DFT results

Mn3Fe2Co2 [R-3m], (0001) surface, 13.9 Å thin film by PBEsol => mean nearest-neighbour (NN) spacing 2.385 Å, film thickness measured between the outermost atomic centers 11.74 Å, smallest interatomic separation 2.358 Å
low cristobalite (SiO2), Au substitutional on Si (Au_{Si}), with 12.5% gold by GW (G₀W₀@r2SCAN) => calculated width of the largest electronic gap close to EF 3.340 eV, calculated occupied-unoccupied gap 1.858 eV; vs expt.: undoped SiO2 (phase not stated): band gap = 9.0 eV (indirect)
La2PTe [R3m], neutral Te self-interstitial (Te_{i}), 28 atoms per supercell, pure elements as reference by r2SCAN+rVV10 (remark: doubtful: it includes the strain energy of another functional's geometry) => E_f 0.93 eV
CdPbP2 [I-42d] by r2SCAN => VRH shear modulus G 26.36 GPa, E_Hill 68.39 GPa, elastic constant C11 77.83 GPa, elastic constant C12 45.61 GPa, elastic constant C13 45.18 GPa, elastic constant C33 78.30 GPa
MoNiP [Pnma], (110) surface, 9.2 Å thin film by r2SCAN => mean nearest-neighbour (NN) spacing 2.271 Å, film thickness measured between the outermost atomic centers 8.060 Å, smallest interatomic separation 2.135 Å
MnCuGa [P-6m2], (11-20) surface, 6.1 Å thin film by PBEsol => electronic density of states near the Fermi level (within about 0.2 eV) 0.665 states/eV per atom, spin polarization around the Fermi energy -39.00 %, maximum atom-resolved spin moment 3.362 Bohr magnetons
ZrTiV2Mo4N8 [C2/m] by PBEsol => bulk modulus B0 340 GPa
CaPd2Sn, (100) film, about 8 Å thick (on the ordered crystal's own axes) by PBEsol => unit-cell parameter a 6.187 Å, unit-cell parameter b 7.122 Å, mean nearest-neighbour (NN) spacing 2.693 Å, thickness between the outermost atoms 6.348 Å
Mg2V2O7 [C2/c], neutral missing O atom (Va_{O}) (site 3 of 4), simulation box of 44 atoms by r2SCAN (remark: doubtful: the result may have an error that comes from the set-up or the analysis) => maximum atom-resolved spin moment 1.067 Bohr magnetons
BaHBr2 [P2/m], neutral Br vacancy (14-fold site), 32-atom cell by SOGGA => total magnetization of the cell 1 Bohr magnetons, maximum atom-resolved spin moment 0.022 Bohr magnetons
SrPS4 [P-1] by r2SCAN+rVV10 => calculated Eg^dir 2.651 eV
CaAgRhH6 [F-43m], Na substitutional on Ca (Na_{Ca}), 1 of 8 replaced by r2SCAN => substitution energy 3.80 eV
Y2GeSb, (001) film, about 8 Å thick (on the ordered crystal's own axes), with Sc for the outermost Y by r2SCAN => work function Φ 3.66 eV
Sc2CuSi3 [Fmmm], Pt substitutional on Cu (Pt_{Cu}), 1 of 6 replaced by r2SCAN => unit-cell parameter a 7.488 Å, unit-cell parameter b 7.829 Å, c 13.59 Å, average distance from the impurity site to the 3 nearest atoms 2.282 Å, volumetric strain based on volume per atom 1.094 %
FeCoNi4S8 [I-4m2], neutral missing S atom (v_{S}) (next to 1 Co and 3 Ni), simulation box of 28 atoms by r2SCAN => electronic density of states near the Fermi level (within about 0.4 eV) 0.587 states/eV per atom
Nb2Ni3 [C2/m] by PBEsol => calculated electronic band gap 0.00 eV